We ran r2SCAN + T-matrix and Boltzmann transport on $\mathrm{Sn_{Ge}}$ in germanium (neutral charge state, defect density 1×10²⁰ cm⁻³) (remark: this method missed its lab check) and found that its lattice thermal conductivity at 200 K is 72.7 W/(m K), its lattice thermal conductivity at 400 K is 36.9 W/(m K) and its lattice thermal conductivity at 600 K is 24.6 W/(m K).
We ran r2SCAN + T-matrix and Boltzmann transport on Au on Al's site in α-Al2O3 (space group R-3c) (charge -2, Au relaxed off the site, no free-carrier scattering, 1e20 defects/cm³, averaged over directions) (remark: this method missed its lab check on dopants that give free carriers; the defect's scattering is probably a little low) and found that its lattice thermal conductivity at 200 K is 34.9 W/(m K), its lattice thermal conductivity at 400 K is 19.1 W/(m K) and its lattice thermal conductivity at 600 K is 13.6 W/(m K).